With r2SCAN+rVV10, we obtain for Cs1 K3 Te6 U2 (space group C2/m) a states at the Fermi level of 0.18 per eV per atom. With r2SCAN, we obtain for In5 Rh6 Zn1 (space group Cmmm) a states at the Fermi level of 0.21 per eV per atom. Calculations on Cu2 Ge3 Y2 (space group Cmcm) with r2SCAN yield a states at the Fermi level of 0.22 per eV per atom. With r2SCAN, we obtain for TiPd3Au4 (space group Immm) a states at the Fermi level of 0.37 per eV per atom.